Calculated properties

At the r2SCAN+rVV10 on rev-vdW-DF2 geometries level, an ordered monolayer of the sulfonic acid C8H18O3S (R-SO3H → RSO3* + ½ H2, R = octyl) on Au(111) (clean surface) (3.43 molecules per square nanometre, with 1 in the computational cell) (remark: not checked against measurements; without the herringbone reconstruction) shows a ΔE$_{rxn}$ per molecule (vs uncoated surface + gas, negative if favourable) of -0.77 eV and a work function of the surface without the monolayer of 5.26 eV.
At the optB88-vdW on rev-vdW-DF2 geometries level, an ordered monolayer of the sulfonic acid C6H6O3S (R-SO3H → RSO3* + ½ H2, R = phenyl) on Pt(111) (clean surface) (5 molecules per square nanometre, with 2 in the computational cell) (remark: not checked against measurements; includes a rearrangement of the surface) shows a ΔE$_{rxn}$ per molecule (vs uncoated surface + gas, negative if favourable) of -1.06 eV.
At the r2SCAN+rVV10 on rev-vdW-DF2 geometries level, an ordered monolayer of the sulfonic acid C8H18O3S (R-SO3H → RSO3* + H*, R = octyl, H* on a surface anion) on bare β-Ga2O3(010) (1.46 molecules per nm², 1 per cell) (remark: not checked against measurements; the uncoated surface has a lower, rebuilt form) shows a ΔE$_{rxn}$ per molecule (vs uncoated surface + gas, negative if favourable) of -4.62 eV.
At the optB88-vdW on rev-vdW-DF2 geometries level, an ordered monolayer of the carboxylic acid C12H25NO2 (R-COOH → RCOO* + ½ H2, R = 11-aminoundecyl) on clean (100) facet of TiN (3.2 molecules per square nanometre, with 2 in the computational cell) (remark: not checked against measurements) shows a ΔE$_{rxn}$ per molecule (vs uncoated surface + gas, negative if favourable) of -3.71 eV.
At the r2SCAN+rVV10 on rev-vdW-DF2 geometries level, an ordered monolayer of the amine C10H6F17N (R-NH2 → RNH2*, R = 1H,1H,2H,2H-perfluorodecyl) on Al(111) (clean surface) (3.63 molecules per square nanometre, with 1 in the computational cell) (remark: not checked against measurements; a thicker slab binds a little more weakly) shows a ΔE$_{rxn}$ per molecule (vs uncoated surface + gas, negative if favourable) of -1.61 eV.
At the rev-vdW-DF2 level, an ordered monolayer of the thiol C6H5F9S (R-SH → RS* + ½ H2, R = 1H,1H,2H,2H-perfluorohexyl) on clean (110) facet of RuAl (2.66 molecules per square nanometre, with 1 in the computational cell) (remark: not checked against measurements; r2SCAN+rVV10's magnetism here may be an artefact) shows a ΔE$_{rxn}$ per molecule (vs uncoated surface + gas, negative if favourable) of -2.61 eV, a SAM formation energy per area vs the unfunctionalized surface and gas-phase precursor (favorable when negative) of -7.0 eV/nm² and a work function of the surface without the monolayer of 4.95 eV.
At the r2SCAN+rVV10 on rev-vdW-DF2 geometries level, an ordered monolayer of the phosphonic acid C6H7O3P (R-PO(OH)2 → RPO3H* + ½ H2, R = phenyl) on Ir(111) (clean surface) (5.24 molecules per square nanometre, with 2 in the computational cell) (remark: not checked against measurements; a thicker slab probably binds a little more strongly) shows a ΔE$_{rxn}$ per molecule (vs uncoated surface + gas, negative if favourable) of -1.90 eV.
According to BEEF-vdW on rev-vdW-DF2 geometries, an ordered monolayer of the amine C12H27N (R-NH2 → RNH2*, R = dodecyl) on Rh(111) (clean surface) (5.36 molecules per square nanometre, with 1 in the computational cell) (remark: not checked against measurements) has a ΔE$_{rxn}$ per molecule (vs uncoated surface + gas, negative if favourable) of -1.40 eV and a work function of the surface without the monolayer of 5.36 eV.
According to rev-vdW-DF2, an ordered monolayer of the amine C18H39N (R-NH2 → RNH2*, R = octadecyl) on clean (110) facet of NiAl (4.33 molecules per square nanometre, with 1 in the computational cell) (remark: not checked against measurements) has a ΔE$_{rxn}$ per molecule (vs uncoated surface + gas, negative if favourable) of -2.24 eV, a SAM formation energy per area vs the unfunctionalized surface and gas-phase precursor (favorable when negative) of -9.7 eV/nm² and a work function of the surface without the monolayer of 4.97 eV.
At the optB88-vdW on rev-vdW-DF2 geometries level, an ordered monolayer of the carboxylic acid C3H6O2 (R-COOH → RCOO* + ½ H2, R = ethyl) on Ta(110) (clean surface) (3.72 molecules per square nanometre, with 2 in the computational cell) (remark: not checked against measurements; a carboxylate has bent over, and binds through its carbon too) shows a ΔE$_{rxn}$ per molecule (vs uncoated surface + gas, negative if favourable) of -3.65 eV.
According to r2SCAN+rVV10 on rev-vdW-DF2 geometries, an ordered monolayer of the thiol C11H25NS (R-SH → RS* + ½ H2, R = 11-aminoundecyl) on Ag(111) (clean surface) (5.56 molecules per square nanometre, with 2 in the computational cell) (remark: not checked against measurements; without the metal adatoms that real thiolates bind) has a ΔE$_{rxn}$ per molecule (vs uncoated surface + gas, negative if favourable) of -1.79 eV.
According to BEEF-vdW on rev-vdW-DF2 geometries, an ordered monolayer of the alkyne C12H5F17 (R-C≡CH → RCC* + ½ H2, R = 1H,1H,2H,2H-perfluorodecyl) on bare Ni(111) (2.75 molecules per nm², 1 per cell) (remark: not checked against measurements) has a ΔE$_{rxn}$ per molecule (vs uncoated surface + gas, negative if favourable) of -2.13 eV and a work function of the surface without the monolayer of 5.28 eV.
At the optB88-vdW on rev-vdW-DF2 geometries level, an ordered monolayer of the thiol C6H6S (R-SH → RS* + H*, R = phenyl, H* on a surface anion) on uncoated wurtzite-phase ZnO (10$\bar{1}$0) (2.39 molecules per square nanometre, with 2 in the computational cell) (remark: not checked against measurements) shows a ΔE$_{rxn}$ per molecule (vs uncoated surface + gas, negative if favourable) of -2.51 eV.
According to BEEF-vdW on rev-vdW-DF2 geometries, an ordered monolayer of the amine C8H19N (R-NH2 → RNH2*, R = octyl) on uncovered (0001) surface of the hexagonal phase of La$_{2}$O$_{3}$ (2.99 molecules per square nanometre, with 2 in the computational cell) (remark: not checked against measurements) has a ΔE$_{rxn}$ per molecule (vs uncoated surface + gas, negative if favourable) of -1.01 eV.
According to BEEF-vdW on rev-vdW-DF2 geometries, an ordered monolayer of the amine C12H27N (R-NH2 → RNH2*, R = dodecyl) on clean (10$\bar{1}$0) facet of AlN (3.24 molecules per square nanometre, with 1 in the computational cell) (remark: not checked against measurements; protons moved, so the layer isn't quite the equation's product) has a ΔE$_{rxn}$ per molecule (vs uncoated surface + gas, negative if favourable) of -3.00 eV.
According to r2SCAN+rVV10 on rev-vdW-DF2 geometries, an ordered monolayer of the carboxylic acid C13H26O2 (R-COOH → RCOO* + H*, R = dodecyl, H* on a surface anion) on clean α-Al$_{2}$O$_{3}$(1$\bar{1}$02) surface (2.74 molecules per square nanometre, with 2 in the computational cell) (remark: not checked against measurements) has a ΔE$_{rxn}$ per molecule (vs uncoated surface + gas, negative if favourable) of -4.04 eV.